Simulation summary

[HSE06] bilayer of a-Al₂O₃ on top of a-In₃GaZn₂O₈, O atom (bonded to 1 Al at 1.74 Å, 1 Zn at 2.04 Å and 1 In at 2.12 Å; 2.7 Å from the defect's centre; 0.7 Å into the amorphous In3GaZn2O8 from the interface) at an O vacancy (charge +2; 2.8 Å into the amorphous In3GaZn2O8 from the interface) in a stack (remark: one small model of the interface; includes a wider rearrangement of the stack; atoms move off their sites): ground-state O partial charge from intrinsic atomic orbitals = -1.00 e
[HSE06] SiO₂/Si(001) (model 4), O atom (bonded to 2 Si at 1.62 to 1.66 Å with an angle of 132°; 3.5 Å from the defect's centre; 1.2 Å into the amorphous SiO2 from the interface) at a Si dangling bond (backed by three Si, a model of the Pb1 centre) (charge -1; 0.5 Å into the Si from the interface) in a stack (remark: one small model of the interface): ground-state O partial charge from intrinsic atomic orbitals = -0.91 e
[HSE06] Ge(001) with an overlayer of Al₂O₃, O atom (bonded to 3 Al at 1.76 to 2.04 Å; 1.5 Å into the amorphous Al2O3 from the interface) in a stack (remark: one small model of the interface): ground-state O partial charge from intrinsic atomic orbitals = -0.94 e
[HSE06] SiO₂ on the polar planes of SiC (4H polytype), O atom (bonded to 2 Si at 1.65 to 1.66 Å with an angle of 121°; 2.8 Å from the defect's centre; 1.0 Å into the amorphous SiO2 from the interface at the Si face (0001) of 4H-SiC) at an O dangling bond (backed by one Si) with F in place of the O (charge 0; 3.3 Å into the amorphous SiO2 from the interface at the Si face (0001) of 4H-SiC) in a stack (remark: one small model of the interface): ground-state O partial charge from intrinsic atomic orbitals = -0.89 e
[HSE06] a-SiO₂/(010) β-Ga₂O₃ heterostructure, O atom (bonded to 2 Si at 1.60 Å with an angle of 128°; 6.1 Å into the amorphous SiO2 from the interface) in a stack (remark: one small model of the interface): ground-state O partial charge from intrinsic atomic orbitals = -0.91 e
[HSE06] Si(001) with an overlayer of Si₄O₅N₂, O atom (bonded to 2 Si at 1.61 to 1.65 Å with an angle of 140°; 3.2 Å from the defect's centre; 0.5 Å into the amorphous Si4O5N2 from the interface) at interstitial H (charge -1; 0.7 Å into the Si from the interface) in a stack (remark: one small model of the interface): ground-state O partial charge from intrinsic atomic orbitals = -0.89 e
[HSE06] bilayer of a-Y₂O₃ on top of a-SiO₂, O atom (bonded to 2 Si at 1.64 Å and 1 Y at 2.52 Å; 1.3 Å into the amorphous SiO2 from the interface) in a stack (remark: one small model of the interface): ground-state O partial charge from intrinsic atomic orbitals = -0.89 e
[HSE06] bilayer of a-HfO₂ on top of a-Al₂O₃, O atom (bonded to 2 Al at 1.75 to 1.77 Å with an angle of 110°; 4.8 Å into the amorphous Al2O3 from the interface) in a stack (remark: one small model of the interface): ground-state O partial charge from intrinsic atomic orbitals = -0.90 e
[HSE06] o-Hf₀.₅Zr₀.₅O₂(100) on a-SiO₂, O atom (bonded to 2 Si at 1.65 Å with an angle of 113°; 1.6 Å into the amorphous SiO2 from the interface) in a stack (remark: one small model of the interface; the alloy is an ordered stand-in): ground-state O partial charge from intrinsic atomic orbitals = -0.90 e
[HSE06] film of HfO₂ on SiO₂-covered Si(001), O atom (bonded to 1 Si at 1.71 Å and 3 Hf at 2.27 to 2.33 Å; 2.0 Å into the amorphous HfO2 from the SiO2/HfO2 interface nearest the channel's upper face) in a stack (remark: one small model of the interface): ground-state O partial charge from intrinsic atomic orbitals = -0.85 e
[HSE06] Al₀.₂₅Ga₀.₇₅N(0001) with an overlayer of Al₂O₃, O atom (bonded to 3 Al at 1.78 to 1.86 Å; 5.3 Å from the defect's centre; 3.4 Å into the amorphous Al2O3 from the interface at the Ga face (0001) of Al0.25Ga0.75N) at an O vacancy (charge 0; 4.8 Å into the amorphous Al2O3 from the interface at the Ga face (0001) of Al0.25Ga0.75N) in a stack (remark: one small model of the interface; the glass has partly ordered; atoms move off their sites): ground-state O partial charge from intrinsic atomic orbitals = -0.89 e
[HSE06] bilayer of a-ZrO₂ on top of a-Al₂O₃, O atom (bonded to 3 Al at 1.75 to 2.04 Å; 3.5 Å from the defect's centre; 3.3 Å into the amorphous Al2O3 from the interface) at interstitial H (charge -1; 2.0 Å into the amorphous Al2O3 from the interface) in a stack (remark: one small model of the interface; includes a wider rearrangement of the stack): ground-state O partial charge from intrinsic atomic orbitals = -0.90 e
[HSE06] GaN(0001) with an overlayer of Al₂O₃, O atom (bonded to 3 Al at 1.81 to 1.94 Å; 2.1 Å from the defect's centre; 4.7 Å into the amorphous Al2O3 from the interface at the Ga face (0001) of GaN) at an O vacancy (charge 0; 4.8 Å into the amorphous Al2O3 from the interface at the Ga face (0001) of GaN) in a stack (remark: one small model of the interface; the glass has partly ordered): ground-state O partial charge from intrinsic atomic orbitals = -0.90 e
[HSE06] HfO₂/SiO₂/Si₀.₇₅Ge₀.₂₅(001) (channel strained to Si), O atom (bonded to 1 Si at 1.59 Å and 1 Hf at 2.01 Å with an angle of 160°; 0.1 Å into the amorphous HfO2 from the SiO2/HfO2 interface nearest the channel's lower face) in a stack (remark: one small model of the interface; the alloy is an ordered stand-in): ground-state O partial charge from intrinsic atomic orbitals = -0.87 e
[HSE06] bilayer of a-HfO₂ on top of a-In₂O₃, O atom (bonded to 3 Hf at 1.99 to 2.14 Å; 5.3 Å into the amorphous HfO2 from the interface) in a stack (remark: one small model of the interface): ground-state O partial charge from intrinsic atomic orbitals = -0.78 e
[HSE06] monoclinic-phase (001) HfO₂ on top of a-SiO₂, O atom (bonded to 4 Hf at 2.07 to 2.30 Å; 2.1 Å from the defect's centre; 5.2 Å into the monoclinic HfO2 from the interface) at interstitial H (charge -1; 4.5 Å into the monoclinic HfO2 from the interface) in a stack (remark: one small model of the interface): ground-state O partial charge from intrinsic atomic orbitals = -0.77 e